Simulation summary

compound & symmetry & method & electronic DOS in a window of about ±0.2 eV centered on the Fermi energy [states/eV per atom] \\
\hline
SrPdAl & P-62m, No. 189 & DFT (LDA) & 0.562 \\